We ran r²SCAN on 1:2 ordered perovskite Ba3MgNb2O9 and found that its lattice dilation term of the bandgap temperature coefficient at 300 K is -0.05 meV/K, its lattice expansion contribution to the zero-point renormalization of the band gap is -9 meV and its ΔEg(300 K) from thermal expansion (incl. zero-point) is -18 meV.
We ran r²SCAN on tetragonal CuAl3As2Se2 (P-4m2) and found that its temperature coefficient of the band gap at 300 K is -0.36 meV/K, its zero-point renormalisation (ZPR) of Eg is -66 meV, its band-gap renormalisation ΔEg at T = 300 K is -116 meV, its temperature-induced bandgap shift from 0 K to 300 K is -50 meV and its mean optical dielectric constant is 7.60.
We ran r²SCAN on moissanite-6H (SiC) and found that its temperature coefficient of the band gap at 300 K is -0.20 meV/K, its zero-point renormalisation (ZPR) of Eg is -207 meV, its band-gap renormalisation ΔEg at T = 300 K is -235 meV, its temperature-induced bandgap shift from 0 K to 300 K is -28 meV and its mean optical dielectric constant is 6.60. Measurements on SiC (P63mc) find an electronic permittivity of 6.7 (6H, 300 K).
We ran r²SCAN on orthorhombic Mg2CdSeS2 (Cmc21) and found that its lattice dilation term of the bandgap temperature coefficient at 300 K is -0.05 meV/K, its lattice expansion contribution to the zero-point renormalization of the band gap is -20 meV and its ΔEg(300 K) from thermal expansion (incl. zero-point) is -24 meV.
We ran r²SCAN on orthorhombic Mg2CdS3 (Fdd2) and found that its lattice dilation term of the bandgap temperature coefficient at 300 K is -0.06 meV/K, its lattice expansion contribution to the zero-point renormalization of the band gap is -23 meV and its ΔEg(300 K) from thermal expansion (incl. zero-point) is -29 meV.
When orthorhombic MgB4 (Pnma) is calculated with r²SCAN, the temperature coefficient of the band gap at 300 K is -0.19 meV/K, the zero-point renormalisation (ZPR) of Eg is -103 meV, the band-gap renormalisation ΔEg at T = 300 K is -135 meV, the temperature-induced bandgap shift from 0 K to 300 K is -32 meV and the mean optical dielectric constant is 10.50.
We ran r²SCAN on half-Heusler TiCoSb and found that its fixed-lattice el-ph contribution to dE_g/dT at 300 K is -0.31 meV/K, its constant-volume zero-point band-gap renormalisation is -72 meV and its explicit electron-phonon contribution to the Eg shift at 300 K (zero-point plus thermal) is -129 meV.
We ran r²SCAN on rhombohedral MgHgSeS (R3m) and found that its fixed-lattice el-ph contribution to dE_g/dT at 300 K is -0.11 meV/K, its constant-volume zero-point band-gap renormalisation is -65 meV and its explicit electron-phonon contribution to the Eg shift at 300 K (zero-point plus thermal) is -77 meV.